| formula | symmetry | functional | result |
|---|---|---|---|
| YPt7Sn2Ge2 | I4/mmm, No. 139 | r²SCAN | states at the Fermi level per eV per atom of its element (Y 4d) 0.37; states at the Fermi level per eV per atom of its element (Pt 5d) 0.18; states at the Fermi level per eV per atom of its element (Sn 5s) 0.083; states at the Fermi level per eV per atom of its element (Sn 5p) 0.34; states at the Fermi level per eV per atom of its element (Ge 4s) 0.049; states at the Fermi level per eV per atom of its element (Ge 4p) 0.26 |
| CeFeSi2 | P-1, No. 2 | r²SCAN | states at the Fermi level per eV per atom of its element (Ce 5d) 0.36; states at the Fermi level per eV per atom of its element (Ce 4f) 1.57; states at the Fermi level per eV per atom of its element (Fe 3d) 0.38; states at the Fermi level per eV per atom of its element (Si 3p) 0.12 |
| TiTa | P4/mmm | r²SCAN | states at the Fermi level per eV per atom of its element (Ti 3d) 1.41; states at the Fermi level per eV per atom of its element (Ta 5d) 0.96 |
| Mg2NiRh | P4/mmm, No. 123 | r²SCAN | states at the Fermi level per eV per atom of its element (Ni 3d) 0.66; states at the Fermi level per eV per atom of its element (Rh 4d) 0.38 |
| Sr3PdBi3 | C2/m, No. 12 | r2SCAN+rVV10 | states at the Fermi level per eV per atom of its element (Sr 4d) 0.28; states at the Fermi level per eV per atom of its element (Pd 4d) 0.30; states at the Fermi level per eV per atom of its element (Bi 6s) 0.029; states at the Fermi level per eV per atom of its element (Bi 6p) 0.52 |
| TiNb3Ru4 | P4/mmm, No. 123 | r²SCAN | states at the Fermi level per eV per atom of its element (Ti 3d) 0.35; states at the Fermi level per eV per atom of its element (Nb 4d) 0.82; states at the Fermi level per eV per atom of its element (Ru 4d) 0.50 |
| Au2CuAl | C2/m, No. 12 | r²SCAN | states at the Fermi level per eV per atom of its element (Au 5d) 0.078; states at the Fermi level per eV per atom of its element (Cu 3d) 0.093; states at the Fermi level per eV per atom of its element (Al 3p) 0.33 |
| CaTiVIr2 | I-4m2, No. 119 | r²SCAN | states at the Fermi level per eV per atom of its element (Ca 3d) 0.34; states at the Fermi level per eV per atom of its element (Ti 3d) 0.79; states at the Fermi level per eV per atom of its element (V 3d) 1.41; states at the Fermi level per eV per atom of its element (Ir 5d) 0.22 |